1. monoclinic HfO₂, complex formed by indium incorporated on the hafnium sublattice and lanthanum incorporated on the hafnium sublattice, charge -1, spin 1/2, about C1 symmetry, nucleus: In with 6 O at 2.08 to 2.26 Å, part of the defect, 2.69 Å from the atom with the most spin: PBEsol on HSE06 geometries (remark: this charge is never the stable one) quadrupolar coupling constant CQ of ¹¹⁵In -83.6 MHz, Voronoi spin population of the atom -0.003 electrons
2. 4H-SiC (space group P63mc), Au on Si's site, 4H polytype, charge -2, spin 1/2, on the hexagonal site of Si, about Cs symmetry, nucleus: Si with 4 C at 1.84 to 1.90 Å, 3.07 Å from the atom with the most spin, mean of 2 alike: r2SCAN on HSE06 geometries (remark: rough, as it's sensitive to the k-mesh; the isotropic part lacks core polarization) isotropic ²⁹Si hyperfine parameter A_iso 17.1 MHz, silicon-29 dipolar hyperfine coupling constant (A∥ − A_iso)/2 -0.55 MHz